r²SCAN+D4+SOC gives a (100)-oriented orthorhombic Sr2Au2Al surface (Fdd2) (thickness t = 10.8 Å) a work function of 2.88 eV.
HSE06 hybrid DFT gives a (0001)-oriented rhombohedral Ta5Mo2 surface (R-3m) (thickness t = 6.5 Å) a work function of 3.60 eV.
GGA-PBEsol gives a film with its surfaces parallel to the (001) planes of Au2SnBi (t_film ≈ 8 Å, surface ∥ parent {10-10}_hex, Sb replacing the outermost Bi) a work function of 4.81 eV.
DFT-LDA gives a (100)-oriented monoclinic TaNb2Al9 surface (C2/m) (thickness t = 8.6 Å) a work function of 4.06 eV.
r2SCAN meta-GGA predicts that a (100)-oriented tetragonal TiWCu surface (P4/nmm) (thickness t = 7.8 Å) has a work function of 3.85 eV.
HSE06 hybrid DFT predicts that a (110)-oriented tetragonal MgTaRh2 surface (P4/mmm) (thickness t = 6.4 Å) has a work function of 4.47 eV.
DFT-LDA gives a (0001)-oriented trigonal Au6GeBi2 surface (P-3m1) (thickness t = 17.4 Å) a work function of 5.14 eV.
r²SCAN+SOC predicts that a (100)-oriented tetragonal TaZn8 surface (I4/mmm) (thickness t = 12.3 Å) has a work function of 4.27 eV.
HSE03 predicts that a (110)-oriented tetragonal Zr4FeCu3 surface (P4/mmm) (thickness t = 11.3 Å) (remark: doubtful) has a work function of 3.74 eV.
r2SCAN meta-GGA predicts that a (001) film of RhPt2 (about 12 Å thick, with Ir for the outermost Pt) has a work function of 5.49 eV.
GGA-PBEsol gives a (110)-oriented tetragonal Sc4ZrAg5 surface (P4/mmm) (thickness t = 4.7 Å) a work function of 3.68 eV.
GGA-PBEsol predicts that a film with its surfaces parallel to the (101) planes of MgSc4Ag (~13 Å thick, outermost Sc replaced by Zr) has a work function of 3.52 eV.
r²SCAN+SOC predicts that a (010)-oriented orthorhombic Sc5As4Se surface (Immm) (thickness t = 10.8 Å) has a work function of 3.75 eV.
GGA-PBEsol gives the (11-20) surface of SrNiCuSi (R3m) (6.1 Å film) a work function of 3.48 eV.
HSE06 hybrid DFT predicts that a (10-11) film of IrPd2Sn4 (about 11 Å thick (on the ordered crystal's own axes), with Ge for the outermost Sn) has a work function of 4.53 eV.
GGA-PBEsol gives a (100)-oriented monoclinic Pt5Cu surface (C2/m) (thickness t = 17.4 Å) a work function of 5.84 eV.
HSE06 hybrid DFT predicts that a film with its surfaces parallel to the (100) planes of PtPdZn4 (ca. 8 Å thick, in the ordered crystal's own setting, outermost Zn sites occupied by Cd) has a work function of 3.53 eV.
GGA-PBEsol predicts that a film with its surfaces parallel to the (110) planes of MgAuSb (ca. 11 Å thick, in the ordered crystal's own setting, outermost Mg sites occupied by Zn) has a work function of 4.40 eV.
r²SCAN+SOC predicts that a (100)-oriented tetragonal Zr2WSi2 surface (P4/mbm) (thickness t = 6.7 Å) has a work function of 3.87 eV.
r2SCAN meta-GGA gives a (11-20)-oriented rhombohedral TaNb2C2 surface (R-3m) (thickness t = 7.8 Å) a work function of 3.41 eV.
WC predicts that the (010) surface of Mn4GaAl5 (C2/m) (7.9 Å film) has a work function of 4.33 eV.
AM05 predicts that the (11-20) surface of SrNiCu2 (R3m) (6.2 Å film) has a work function of 2.99 eV.
HSE06 hybrid DFT predicts that a (10-11)-oriented rhombohedral Ti7Cr6 surface (R-3m) (thickness t = 4.1 Å) has a work function of 3.44 eV.
HSE06 hybrid DFT predicts that a (110)-oriented tetragonal NbW2Ge2Si4 surface (I4mm) (thickness t = 9.2 Å) has a work function of 4.24 eV.